DFT results

Within r²SCAN, In on Ru's site in amorphous Ru80P20 (mean over sites) (remark: not checked against measurements; a learned potential made the glass) is found to have a substitution energy relative to bulk In and bulk Ru of 0.21 eV.
Within RPBE on r2SCAN geometries, B substituted at the W position in non-crystalline Ta40W35Si25 (mean over sites) (remark: not checked against measurements; a learned potential made the glass; only 2 sites gave a value) is found to have a substitution energy relative to bulk B and bulk W of 0.38 eV.
Within rev-vdW-DF2, a single Sc_Ru defect on a site 3.9 Å under the stepped (10-15) surface of Ru (remark: this method missed its lab check on pure metals) is found to have a substitutional energy of Sc at the Ru site (μ_Sc and μ_Ru from the pure solids) of -0.55 eV.
Ag in place of one Si atom 4.5 Å below the Si-terminated hexagonal MoSi2(10-11) surface was studied in rev-vdW-DF2 (remark: this method missed its lab check on pure metals), where its substitutional energy of Ag at the Si site (μ_Ag and μ_Si from the pure solids) equals 2.42 eV.
Within BEEF-vdW on rescaled rev-vdW-DF2 geometries, the (110) face of rhodium with one scandium atom incorporated substitutionally in its first atomic layer (remark: the same calculation in rev-vdW-DF2 missed its lab check on pure metals) is found to have a substitutional energy of Sc at the Rh site (μ_Sc and μ_Rh from the pure solids) of -2.83 eV.
Within RPBE on r2SCAN geometries, Hf substituted at the Ni position in non-crystalline Ni50Ta50 (mean over sites) (remark: not checked against measurements; a learned potential made the glass; only 2 sites gave a value) is found to have a substitution energy relative to bulk Hf and bulk Ni of 1.07 eV.
Ta in place of one Ti atom 2.8 Å below the Si/Ti-terminated C54-TiSi2(131) surface (axes a < b < c) was studied in rev-vdW-DF2 (remark: this method missed its lab check on pure metals), where its substitutional energy of Ta at the Ti site (μ_Ta and μ_Ti from the pure solids) equals 0.23 eV and its E_seg (vs. equivalent site 4.6 Å deep, negative when this site is preferred) equals 0.00 eV.
Ti on Ru's site in amorphous Ru50Ti50 (mean over sites) was studied in PBEsol on r2SCAN geometries (remark: not checked against measurements; a learned potential made the glass), where its substitution energy relative to bulk Ti and bulk Ru equals 0.13 eV.
Within BEEF-vdW on rescaled rev-vdW-DF2 geometries, Pd-doped stepped Mo(321) (one substitutional dopant in the top plane) (remark: the same calculation in rev-vdW-DF2 missed its lab check on pure metals) is found to have a substitutional energy of Pd at the Mo site (μ_Pd and μ_Mo from the pure solids) of -0.83 eV and an E_seg (vs. equivalent site 4.0 Å deep, negative when this site is preferred) of -1.72 eV.
Within RPBE on r2SCAN geometries, Na substituted at the Ti position in non-crystalline TiB2 (mean over sites) (remark: not checked against measurements; a learned potential made the glass) is found to have a substitution energy relative to bulk Na and bulk Ti of 3.65 eV.
Within r²SCAN, Pd on Ni's site in amorphous Ni50Ta50 (mean over sites) (remark: not checked against measurements; a learned potential made the glass; only 2 sites gave a value) is found to have a substitution energy relative to bulk Pd and bulk Ni of 0.22 eV.
the NiAl(110) slab with one Nb atom substituted at the Ni site 4.2 Å below its Al/Ni-terminated surface was studied in BEEF-vdW on rescaled rev-vdW-DF2 geometries (remark: the same calculation in rev-vdW-DF2 missed its lab check on pure metals), where its Nb_Ni defect formation energy (μ_Nb from solid Nb, μ_Ni from ferromagnetic bulk Ni) equals 2.19 eV.
H in place of one Si atom 0.7 Å below the Si/Ti-terminated TiSi(210) surface (axes b < c < a, H sits at the side of the vacancy, whose formation is included) was studied in RPBE on rescaled rev-vdW-DF2 geometries (remark: the same calculation in rev-vdW-DF2 missed its lab check on pure metals), where its E_f(H_Si) with μ_H = ½ E(H2, g) and μ_Si from bulk Si equals 2.17 eV and its E_seg (vs. equivalent site 5.0 Å deep, negative when this site is preferred) equals 0.30 eV.
Na substituted at the Ta position in non-crystalline Ta39Al14N47 (mean over sites) was studied in PBEsol on r2SCAN geometries (remark: not checked against measurements; a learned potential made the glass), where its substitution energy relative to bulk Na and bulk Ta equals 1.74 eV.
Within RPBE on rescaled rev-vdW-DF2 geometries, the RhAl(110) slab with one H atom substituted at the Rh site 4.3 Å below its Al/Rh-terminated surface (H sits at the side of the vacancy, whose formation is included) (remark: the same calculation in rev-vdW-DF2 missed its lab check on pure metals) is found to have an E_f(H_Rh) with μ_H = ½ E(H2, g) and μ_Rh from bulk Rh of 2.77 eV.
Sb substituted at the Ir position in non-crystalline Ir45Ta55 (mean over sites) was studied in RPBE on r2SCAN geometries (remark: not checked against measurements; a learned potential made the glass; only 2 sites gave a value), where its substitution energy relative to bulk Sb and bulk Ir equals 1.71 eV.